{"formula": "trigonal CsNaPH", "sg": "P3m1", "case": "germanium-on-phosphorus substitution, 11.1% Ge-doped", "xc": "DFT-r2SCAN", "lattice constant a [Å]": 5.126, "lattice constant c [Å]": 4.932, "change in volume per atom [%]": 1.808}